At the r²SCAN + T-matrix and Boltzmann transport level, Cu incorporated on the Ga sublattice (Cu_Ga) in wurtzite GaN [#186] (1×10²⁰ defects per cm³ in the -1 charge state, 1 unpaired spin each, without phonon-carrier scattering, isotropic average) (remark: this method missed its lab check on dopants that give free carriers; the defect's scattering is probably a little low; leaves out scattering by the defect's spin or reorientation) shows a lattice thermal conductivity at 300 K with defect scattering from force-constant changes only of 72.0 W/(m·K).
According to rev-vdW-DF2, atomic O adsorbed on Mo(110) precovered with 7.1 CO per nm² (1.12 nm² cell) has a q_ads (Bader) of -1.04 e, a ΔWF on adsorption of -0.13 eV and a largest harmonic frequency of the adsorbed species of 506 cm⁻¹.
According to r²SCAN+rVV10//rev-vdW-DF2, HCN* → CH* + N* on Si-terminated tetragonal MoSi2(112) with 16.9 preadsorbed Si atoms/nm² (in-plane cell area 1.24 nm²) (remark: not checked against measurements; the surface itself rearranges; the layer rearranges into a lower form than its reference; the layer has a lower arrangement that the search missed) has a surface reaction energy ΔE, each adsorbate in its own cell of -0.45 eV.
At the harmonic transition-state theory on r²SCAN+rVV10//rev-vdW-DF2 level, the reaction Al(N(CH3)2)2(EtCp)* → Al(N(CH3)2)2* + (EtCp)* on Al/Co-terminated CoAl(110) (remark: the same calculation in rev-vdW-DF2 missed its lab check on barriers; the energy of spin polarization is rev-vdW-DF2's; the slab's lower magnetic state isn't used) shows a log10 of the rate constant of the forward reaction in s⁻¹ at 200 °C of 8.3, a log10 of the rate constant of the forward reaction in s⁻¹ at 300 °C of 9.3, a log10 of the rate constant of the forward reaction in s⁻¹ at 400 °C of 9.9, a log10(k_rev/s⁻¹) at 300 °C, per site at unit coverages of 8.7 and a log10 of the reactive sticking probability at 300 °C of 0.0.
According to rev-vdW-DF2, the reaction Al(Me-amd)* → Al* + Me-amd* on Ru(10-11) (Me-amd: N,N'-dimethylacetamidinate) has a length of the breaking Al-N bond in the transition state of 2.71 Å, a transition-state imaginary-mode wavenumber with immobile slab atoms, sign dropped of 70 cm⁻¹, a net adsorbate charge at the transition state from Bader analysis of 0.76 e and a ZPE correction to the forward barrier of -0.01 eV.
According to LDA, wurtzite-structure Al0.67Sc0.33N with 2.08% of its cation sites occupied by Gd (no applied stress, one SQS realization with cell contents Al31Sc16GdN48, uniformly poled (one domain)) (remark: the same calculation in r2SCAN+rVV10 missed its lab check) has a piezoelectric coefficient d33 of 34.2 pm/V, a piezoelectric coefficient d31 of -12.2 pm/V, a piezoelectric coefficient d15 of -2.7 pm/V and a clamped-film piezoelectric coefficient d33,f along c of 15.55 pm/V.
According to PBEsol, Heusler Cu2ZrAl [Fm-3m] (r2SCAN structure) has an areal ballistic conductance for transport normal to the (001) plane of 0.574 ×10¹⁵ S/m², an areal ballistic conductance for transport normal to the (110) plane of 0.609 ×10¹⁵ S/m² and an areal ballistic conductance for transport normal to the (111) plane of 0.646 ×10¹⁵ S/m².
According to PBEsol, pseudomorphic W on Al(100) (remark: the same calculation in r2SCAN+rVV10 missed its lab check on wetting) has a per-atom energy of deposited monolayer 1 relative to the unstrained bulk metal (negative if the film wets the substrate) of 1.57 eV, an energy cost per atom of growing monolayer 2 from strain-free bulk metal of 0.59 eV, an energy cost per atom of growing monolayer 3 from strain-free bulk metal of 0.47 eV, a Δγ for the first monolayer, bulk-metal reference of 3.12 J/m2, a first-layer binding energy per atom with respect to isolated gas-phase atoms (positive if bound) of 7.58 eV and an energy per atom to bury the first monolayer beneath the top substrate layer of -1.04 eV.